Simulation summary

SevenNet-l3i5 (machine-learned potential) predicts that Cl substituting for O (site 1 of 2) in Mg2ScNbO6 (space group R3) (1 in 24) has a substitution energy of 3.48 eV.

HISS predicts that a slab cut parallel to the (110) plane of TiTaMnIr (around 9 angstroms thick, outermost iridium swapped out for platinum) has a workfunction of 4.72 eV.

PBEsol predicts that cubic HfZrIr₆B (space group F4̄3m) has a V/N of 14.3 Å^3/atom.

HSE06 gives NaLiMgTe2 (space group Cm) an orientationally averaged effective hole mass (harmonic average) of 0.645 m_e, a Voigt–Reuss–Hill shear modulus of 12.59 GPa, a polycrystalline Young's modulus (Hill) of 32.16 GPa, a Poisson's ratio (Voigt–Reuss–Hill average) of 0.277, a longitudinal sound velocity v_l (polycrystalline) of 3.346 km/s and a shear sound speed (polycrystalline) of 1.858 km/s.

r2SCAN gives Tl-site Zn (Zn_{Tl}) in cubic Tl₂ReCl₆ (space group Fm3̄m) (1 out of 8) (remark: not the ground state; doubtful: the cell's symmetry or starting geometry may have kept it from a lower structure) a computed widest band gap in the vicinity of the Fermi level of 0.981 eV and a computed electronic gap between occupied and empty levels of 0.981 eV.

r2SCAN+SOC predicts that tetragonal HgTlCl(100) surface (space group P4/nmm) (10.9 Å thick) has an EA of 3.97 eV.

PBEsol predicts that orthorhombic Y₄Pd₃Cu (space group Pmm2) has a density of electronic states g(E) within roughly 0.4 eV on either side of the Fermi level of 0.674 states/eV per atom.

PBEsol gives cubic HfIrCoAl(110) surface (space group F4̄3m) (4.3 Å thick) a magnetic moment per atom of 0.00 Bohr magnetons per atom.